1. diamond (C), Al_C, lowest-energy configuration for each charge state: DD-r2SCAN relaxation volume ΔV_rel of the +1 charge state, Fermi energy at the valence band edge 10.1 Å³, relaxation volume for q = +1, E_F at the CBM 11.0 Å³, strain derivative of the defect formation energy, dE_f/dε, for biaxial tension in the (001) plane, q = +1, E_F at the VBM -529 meV/%, strain derivative of the defect formation energy for uniaxial stress along [110] (tensile strain positive), charge state +1, E_F at the VBM, minimum over defect orientations -291 meV/%, formation energy change per unit tensile strain under [110] uniaxial stress, highest value over orientations, q = +1, E_F at the valence band maximum -232 meV/%
2. loss of Br⁻ from gaseous GeBrI3⁻ to give GeI3: ωB97M-V//ωB97X-D3(BJ) (remark: not checked against measurements) energy of dissociation at 0 K 2.22 eV
3. 4H-SiC(0001), with one OH on each top Si atom, butanethiol adsorbed, 0.98 nm² cell: r2SCAN+rVV10 (remark: not checked against measurements; on the hexagonally stacked one of this polytype's two terraces) adsorption energy of the intact molecule, negative when bound -0.53 eV
4. pristine TiN(100), reaction benzaldehyde → C7H5O* + H* (by C-H scission, with the H going to the surface's N), surface cell area 1.16 nm²: optB88-vdW//r2SCAN+rVV10 (remark: r2SCAN+rVV10 missed its lab check on barriers) ΔE‡ (from the adsorbed state) 2.04 eV, transition-state energy relative to the separated reactants -0.01 eV
5. amorphous oxide with a metal composition of In:Ga:Zn = 4:2:3, O atom (bonded to 1 Ga and 3 Zn; 3.76 Å from the defect) at interstitial H (charge +1; as a hydroxyl; nearest metals Zn at 2.3 Å, Zn at 2.4 Å, Zn at 2.8 Å, In at 2.9 Å and Zn at 2.9 Å): r²SCAN (remark: not checked against measurements; a learned potential made the glass; without the cell's charged background, about 0.2 eV higher per unit of positive charge; with the core hole its sign may differ) initial-state contribution to the O 1s binding energy shift from the average over O atoms in the defect-free film 0.56 eV, initial-state ΔBE(O 1s) vs. the same atom without the defect 0.31 eV
6. free pair of neutral germanium and thallium atoms, lowest-energy state found, with respect to the isolated atoms: scalar-relativistic r2SCAN (remark: not checked against measurements; lacks spin-orbit coupling, which matters here) two-body interaction energy at 1.8 Å separation 4.760 eV, two-body interaction energy at 2 Å separation 0.934 eV, two-body interaction energy at 2.2 Å separation -1.109 eV, two-body interaction energy at 2.4 Å separation -1.975 eV
7. the gas-phase reaction Al(CH3CH(CH3)O)(CH3)2 + SiH(NH2)3 → AlH(CH3)2 + Si(NH2)3(OCH(CH3)2), second reactant: a molecular model of a hydride on nitride; surface modeled: silicon nitride: ωB97X-D3(BJ) reaction entropy change ΔS at 298 K and a pressure of 1 bar -11.1 J/(mol K), ΣZPE(products) − ΣZPE(reactants) -4.2 kJ/mol
8. a-InGaZnO4 (low density, 5.53 g/cc), Zn atom (bonded to 4 O; 3.97 Å from the defect) at an O vacancy (charge +2; the missing O was bonded to 1 In, 1 Ga and 2 Zn; nearest metals Ga at 2.4 Å, In at 2.5 Å, Zn at 2.5 Å, Zn at 2.8 Å and Ga at 3.2 Å): r²SCAN (remark: such values missed their lab check; a learned potential made the glass; the sign means little, as η is near 1) ⁶⁷Zn quadrupolar coupling constant C_Q 16.2 MHz, EFG asymmetry parameter η 0.91
9. polar orthorhombic HfO2 (space group 29) with cation-site Al at 6.25% and compensating O vacancies on 1.56% of the O sublattice, single-domain (111) epitaxial film at 0% in-plane biaxial strain, single Hf30Al2O63 SQS, 1 ∥ long axis, 3 ∥ polarization defined relative to the fluorite phase: r²SCAN (remark: not checked against measurements) piezoelectric coefficient e33 -1.28 C/m2, piezoelectric coefficient e31 -2.02 C/m2, piezoelectric coefficient e32 -1.51 C/m2, piezoelectric coefficient e15 -0.37 C/m2, piezoelectric coefficient e24 0.83 C/m2
10. gas-phase reaction WO2(OH)2 → WO2(OH) + OH: a collision-limit estimate on PBE0-D3(BJ) (remark: not checked against measurements) log10 of an upper bound on the high-pressure rate constant in s⁻¹ at 200 °C -34.7, log10 of an upper bound on the high-pressure rate constant in s⁻¹ at 300 °C -25.5, log10 of an upper bound on the high-pressure rate constant in s⁻¹ at 400 °C -19.0
11. Si self-diffusion along the Σ9 (221)[1-10] symmetric tilt grain boundary in diamond-cubic Si, charge 0: HSE (remark: not checked against measurements) E_f(Si_i) 3.01 eV
12. Ga and Lu co-doped wurtzite AlN (8.33% and 8.33% of cation sites, respectively), fully relaxed, single Al40Ga4Lu4N48 SQS, single domain: GGA-PBEsol (remark: the same calculation in r2SCAN+rVV10 missed its lab check) piezoelectric tensor component d33 7.3 pm/V, piezoelectric tensor component d31 -3.0 pm/V, piezoelectric tensor component d15 -3.5 pm/V, thin-film piezoelectric coefficient d33,f along c, substrate-clamped 5.13 pm/V
13. Rh(CH2CHCH2)3* → Rh(CH2CHCH2)2* + CH2CHCH2* on Rh(111) precovered with 10.2 O atoms/nm², supercell area of 1.57 nm²: RPBE//rev-vdW-DF2 (remark: the path may rise further; only an estimate, as no saddle converged; the reactant is unbound in this method, so this means little) E_TS − E_IS, with the adsorbed reactant as initial state 0.12 eV
14. polar orthorhombic (Pca21) ZrO2 with Y on 6.25% of the cation sites and compensating vacancies on 1.56% of the O sites, (001) film at -2% biaxial strain, one quasi-random Zr30Y2O63 cell, uniform polarization reversal with oxygen crossing the cation planes, through Pbcm: r2SCAN+rVV10 (remark: this method missed its lab check; real films switch at far lower fields) intrinsic switching field from the maximum slope of the energy path, forward 15.6 MV/cm, backward-switching intrinsic E_c, from the steepest gradient of the energy–polarization path 16.8 MV/cm
15. gas-phase dissociative ionization e⁻ + IrMeF → IrF + CH3⁺ + 2 e⁻: PBE0-D3(BJ)//ωB97X-D3(BJ) (remark: not checked against measurements; includes a large, rough spin-orbit shift; a ground state's spin is unsure) E_th (thermochemical, 0 K) 12.85 eV
16. 0°-twist heterobilayer with PtS2 above GaS shifted laterally from AbbA BcA to AbbA CaB stacking, stacking listed bottom to top, anions in uppercase, layers strained to a common in-plane lattice constant: rev-vdW-DF2 (remark: not checked against measurements; sensitive to the choice of valence shells) interlayer binding energy (in AbbA BcA stacking) 17.73 meV/Å², sliding barrier (out of AbbA BcA stacking) 19.35 meV per unit cell, sliding barrier per area (out of AbbA BcA stacking) 1.750 meV/Å², sliding barrier (out of AbbA CaB stacking) 15.74 meV per unit cell, peak interlayer shear stress (out of AbbA BcA stacking) 427 MPa